Simulation summary

Q: What does PBE give for Bi substituting for Zr (site 1 of 2) in HfZr3O8 (I-42m) (8.33% Bi)?
A: The lattice constant a is 5.133 Å, the lattice constant c is 10.61 Å, the mean distance from the doped site to its 4 nearest neighbours is 2.211 Å and the change in volume per atom is 1.563 %.